compound  system  theory  remark  result
a-HfO₂ with a surface OH coverage of 6.7 per nm²  reaction [C7H7N]H* + Hf(NMe2)4 → [C7H7N]Hf(NMe2)3* + HNMe2 (Hf(NMe2)4 = tetrakis(dimethylamido)hafnium) at a full inhibitor layer of p-toluidine (bound by toluidine + OH* → C7H8N* + H2O; 4.2 per nm²), surface cell area 1.19 nm², p = 10 Pa  transition-state theory on r2SCAN+rVV10  not checked against measurements; from a constrained structure, not a true saddle; one patch of a glass that a learned potential made; with estimated vibrations  log10 of the prefactor of the reaction from the adsorbed state in s⁻¹ at 250 °C 7.5; log10 of the surface reaction rate constant relative to the adsorbed state, k in s⁻¹, T = 250 °C -36.8
pristine (100) surface of TiN  reaction Mo(CO)6 → Mo(CO)5* + CO* at a full inhibitor layer of iodoethane (bound by EtI → C2H5* + I*; 1.7 per nm²), less one molecule per cell,, surface cell area 1.78 nm², p = 10 Pa  transition-state theory on rev-vdW-DF2//r2SCAN+rVV10  not checked against measurements; from a constrained structure, not a true saddle; its electronic state is in doubt; with estimated vibrations  Ea(from adsorbed state, 250 °C) in the Arrhenius rate law 0.56 eV; log10 of the surface reaction rate constant relative to the adsorbed state, k in s⁻¹, T = 250 °C 7.7; log kb (base 10, backward reaction, s⁻¹) at 250 °C 10.7; log10 of the site-normalized forward reaction rate in s⁻¹ at 250 °C, treating the reaction as irreversible 2.3
clean (111) surface of copper  bis(diethylamino)silane adsorbed on a full inhibitor layer of butanethiol (bound by BuSH → C4H9S* + ½ H2; 6.1 per nm²), surface cell area 1.48 nm², p = 10 Pa  transition-state theory on optB88-vdW//r2SCAN+rVV10  not checked against measurements; with estimated vibrations  lg θeq for molecular adsorption at 250 °C, with no reactions considered -9.0
methylated amorphous SiO2 (a model of SiOCH), with 2.8 Si-CH3 and 1.4 OH per nm², carrying the product of O-H* + Mo(PhEt)2 → O-Mo(PhEt)(PhEt·H)*  reaction Mo(PhEt)(PhEt·H)* + H2 → MoH(PhEt)(PhEt·H)* + H* (with that H on an atom that held the fragment), lateral cell area: 1.45 nm²  ωB97M-V//r2SCAN+rVV10  not checked against measurements; a product has no bond to the surface, and might desorb; one patch of a glass that a learned potential made; other bonds change too; the precursor's own reaction is doubtful; the slab may have a lower form  E(adsorbed products) − E(separated reactants) -0.22 eV